Simulation summary

When KNaGeO3 (Pna21) is calculated with r²SCAN, the wavenumber of the most intense infrared band is 721 cm⁻¹, the intensity of the strongest IR band is 373 km/mol, the IR intensity summed over all modes is 2361 km/mol and the highest polar LO phonon frequency is 868 cm⁻¹.
We ran r2SCAN+rVV10 and r2SCAN on BiScS3 (P21/m, monoclinic) and found that its wavenumber of the most intense infrared band is 188 cm⁻¹, its intensity of the strongest IR band is 913 km/mol, its IR intensity summed over all modes is 3781 km/mol and its highest polar LO phonon frequency is 380 cm⁻¹.
We ran r2SCAN+U+rVV10 and HSE06 on Cs3MnBr5 (I4/mcm, tetragonal) and found that its wavenumber of the most intense infrared band is 228 cm⁻¹, its intensity of the strongest IR band is 184 km/mol, its IR intensity summed over all modes is 538 km/mol and its highest polar LO phonon frequency is 251 cm⁻¹.
When NbBr4 (C2/m) is calculated with r2SCAN+rVV10 and r2SCAN, the wavenumber of the most intense infrared band is 284 cm⁻¹, the intensity of the strongest IR band is 221 km/mol, the IR intensity summed over all modes is 668 km/mol and the highest polar LO phonon frequency is 323 cm⁻¹.
When CoGa2F9 (C2/m, monoclinic) is calculated with r2SCAN+U and HSE06, the wavenumber of the most intense infrared band is 569 cm⁻¹, the intensity of the strongest IR band is 957 km/mol, the IR intensity summed over all modes is 4279 km/mol and the highest polar LO phonon frequency is 707 cm⁻¹.
We ran r²SCAN on scheelite-type YVO4 and found that its wavenumber of the most intense infrared band is 749 cm⁻¹, its intensity of the strongest IR band is 3277 km/mol, its IR intensity summed over all modes is 6435 km/mol and its highest polar LO phonon frequency is 920 cm⁻¹.
We ran r²SCAN on CaYCuSe2S (Cmcm, orthorhombic) and found that its wavenumber of the most intense infrared band is 166 cm⁻¹, its intensity of the strongest IR band is 465 km/mol, its IR intensity summed over all modes is 2048 km/mol and its highest polar LO phonon frequency is 289 cm⁻¹.
When Sr3Co(CN)3 (P63/m, hexagonal) is calculated with r²SCAN, the wavenumber of the most intense infrared band is 1702 cm⁻¹, the intensity of the strongest IR band is 8574 km/mol, the IR intensity summed over all modes is 11432 km/mol and the highest polar LO phonon frequency is 1764 cm⁻¹.
We ran r²SCAN on TmP5 (P21/m, monoclinic) and found that its wavenumber of the most intense infrared band is 481 cm⁻¹, its intensity of the strongest IR band is 171 km/mol, its IR intensity summed over all modes is 627 km/mol and its highest polar LO phonon frequency is 487 cm⁻¹.
When Ba(C2H2O4)(C2O4)·2H2O (C2/c, monoclinic) is calculated with r2SCAN+rVV10 and r2SCAN, the wavenumber of the most intense infrared band is 1972 cm⁻¹, the intensity of the strongest IR band is 3493 km/mol, the IR intensity summed over all modes is 23811 km/mol and the highest polar LO phonon frequency is 3691 cm⁻¹.
We ran r²SCAN on Dy2Zn(SO4)2(TeO3)2 (P-1) and found that its wavenumber of the most intense infrared band is 1165 cm⁻¹, its intensity of the strongest IR band is 2311 km/mol, its IR intensity summed over all modes is 14280 km/mol and its highest polar LO phonon frequency is 1229 cm⁻¹.
We ran r²SCAN on CsPrMo2O8 (Pccm, orthorhombic) and found that its wavenumber of the most intense infrared band is 770 cm⁻¹, its intensity of the strongest IR band is 2362 km/mol, its IR intensity summed over all modes is 8419 km/mol and its highest polar LO phonon frequency is 966 cm⁻¹.
We ran r²SCAN on La2Ag2O2TeSe (P4mm) and found that its wavenumber of the most intense infrared band is 277 cm⁻¹, its intensity of the strongest IR band is 2970 km/mol, its IR intensity summed over all modes is 5635 km/mol and its highest polar LO phonon frequency is 510 cm⁻¹.
When HgZnS2 (Cm) is calculated with r²SCAN, the wavenumber of the most intense infrared band is 233 cm⁻¹, the intensity of the strongest IR band is 398 km/mol, the IR intensity summed over all modes is 1327 km/mol and the highest polar LO phonon frequency is 328 cm⁻¹.
When CaScAlSiO6 (C2, monoclinic) is calculated with r²SCAN, the wavenumber of the most intense infrared band is 902 cm⁻¹, the intensity of the strongest IR band is 830 km/mol, the IR intensity summed over all modes is 8120 km/mol and the highest polar LO phonon frequency is 1048 cm⁻¹.
When Ga2SbP (I-42d) is calculated with r²SCAN, the wavenumber of the most intense infrared band is 355 cm⁻¹, the intensity of the strongest IR band is 331 km/mol, the IR intensity summed over all modes is 994 km/mol and the highest polar LO phonon frequency is 368 cm⁻¹.